With GGA-PBEsol, we obtain for gallium diffusion along the Σ11 (113)[1-10] symmetric tilt grain boundary in face-centered cubic copper (remark: the same calculation in r2SCAN missed its lab check) a migration barrier of the Ga_Cu–V_Cu complex in the [1-10] direction of 0.39 eV, a migration barrier of the Ga_Cu–V_Cu complex in the [33-2] direction of 0.87 eV, an Em(Ga_i) along [1-10], interstitial or interstitialcy of 0.64 eV and an Em(Ga_i) along [33-2], interstitial or interstitialcy of 0.87 eV.